GW (G₀W₀@PBE) gives BaO$_6$SrTi$_2$ in R3m, #160 (-1% biaxial strain in the (0001) plane) a theoretical bandgap of 3.48 eV. In the lab, Ba0.5Sr0.5TiO3 (alloy, Pm-3m) shows an optical gap of 3.05 eV (film, spin-coated at 5500 rpm on Si, annealed at 850 C, Tauc plot from reflectance).